Calculated properties

compound	case	functional	remark	electron impact energy at maximum σ_ion [eV]
gaseous ZnEt(SiMe3)	name: ethyl(trimethylsilyl)zinc	binary-encounter-Bethe (BEB) theory on G0W0 levels//ωB97X-D3(BJ)	not checked against measurements	70
gaseous SiHFBr	name: bromofluorosilyl radical	binary-encounter-Bethe (BEB) theory on G0W0 levels//ωB97X-D3(BJ)	not checked against measurements	70
gaseous B(OH)	name: hydroxoboron	binary-encounter-Bethe (BEB) theory on G0W0 levels//ωB97X-D3(BJ)	not checked against measurements	77
gaseous ZnMeEt	name: ethyl(methyl)zinc	binary-encounter-Bethe (BEB) theory on G0W0 levels//ωB97X-D3(BJ)	not checked against measurements	77